Computed values

lakargiite (calcium zirconate) was studied in r2SCAN, where its hole hopping barrier equals 0.26 eV.

smithsonite (ZnCO3) in R-3c was studied in r2SCAN, where its hole hopping barrier equals 0.12 eV.